1. InGaZnO4 (amorphous, low density, 5.53 g/cm³), O atom (bonded to 1 In, 1 Ga and 2 Zn; to 1 In and 3 Zn without the defect; 3.56 Å from the defect) at interstitial H (charge -1; as a hydroxyl; nearest metals Zn at 2.4 Å, Zn at 2.6 Å, In at 2.8 Å, Zn at 3.2 Å and In at 3.3 Å): HSE06 on r2SCAN geometries (remark: such values missed their lab check; a learned potential made the glass; metals trap two of the electrons, and in HSE06 such forms are almost never as stable as charge +1; the sign means little, as η is near 1) ¹⁷O quadrupole coupling constant (C_Q) -3.50 MHz
2. SO2 adsorbed on α-cristobalite SiO2(101) with 4.9 single silanols per nm², coverage 0.61 per nm², intact: rev-vdW-DF2//r2SCAN+rVV10 (remark: the same calculation in r2SCAN+rVV10 missed its lab check) adsorption energy, negative when adsorption is favourable -0.48 eV